Computed values

## amorphous silicon calcium yttrium oxynitride (Ca/(Si+Ca+Y) = 0.17, Y/(Si+Ca+Y) = 0.11, N/(N+O) = 0.2)
r2SCAN+rVV10 results
remark: a learned potential made the glass
density: 3.004 g/cm³
Young's modulus: 100 GPa
mean coordination of the cations: 4.58
mean bond length: 1.928 Å
formation energy: -2.74 eV/atom

## amorphous 79.5ZnO-15.1In<sub>2</sub>O<sub>3</sub>-5.4Al<sub>2</sub>O<sub>3</sub> (mol%)
r2SCAN+rVV10 results
remark: a learned potential made the glass
density: 5.731 g/cm³
Young's modulus: 98.2 GPa
mean coordination of the cations: 4.50
mean bond length: 2.017 Å
formation energy: -1.77 eV/atom